crystal & case & theory & remark & result \\
\hline
MoO2Br2-reacted AlN(0001) (N-H* → N-MoO2Br*, HBr byproduct) with an initial termination of NH2 on 3/4 and NH3 on 1/4 of the top Al sites & reaction MoO2Br* + H2 → MoHOBr(OH)*, 1.00 nm² cell & rev-vdW-DF2//r²SCAN+rVV10 & not checked against measurements; the adsorbed and transition states count from slightly different forms of the surface; the polar slab has an unscreened field; the precursor's own reaction is doubtful; the reference surface relaxed to a lower form & ΔE‡ (from the adsorbed state) 1.57 eV \\
clean (110) facet of Cu & reaction MoCl5 → MoCl5* (between the inhibitors) at a full inhibitor layer of butanethiol (bound by BuSH → C4H9S* + ½ H2; 5.6 per nm²), less one molecule per cell,, 1.08 nm² cell & rev-vdW-DF2//r²SCAN+rVV10 & not checked against measurements; the adsorbed precursor is ionized, so this holds only at about one per cell; the inhibitors move aside, over an unknown barrier; the top may be a constrained point on the way into the layer & ΔE‡ (from the adsorbed state) 0.47 eV \\
TiN(111) with θ(O) = 1 at the next N sites and θ(H) = 1/3 on top of the O & reaction Mo(PhEt)2 → MoC8H10(H)* + C8H10* (addition of the surface's O-H to its PhEt ligand and its Mo, with what it took from the surface in brackets, in which further bonds part too; Mo(PhEt)2 = bis(ethylbenzene)molybdenum), 1.62 nm² cell & r²SCAN+rVV10 & this method missed its lab check on barriers & ΔE‡ (from the adsorbed state) 2.10 eV; apparent barrier (transition state vs. separated reactants) 0.75 eV \\
amorphous Ta2O5 at 4.7 OH per nm² with surface O-MoOF3* formed via O-H* + MoOF4 → O-MoOF3* + HF & reaction MoOF3* + H2 → MoHF3(OH)*, 1.27 nm² cell & optB88-vdW//r²SCAN+rVV10 & not checked against measurements; one patch of a glass that a learned potential made; the precursor's own reaction is doubtful; the slab has a lower form & ΔE‡ (from the adsorbed state) 2.34 eV; apparent barrier (transition state vs. separated reactants) 2.24 eV; reaction energy from the separated reactants to the adsorbed products 1.17 eV \\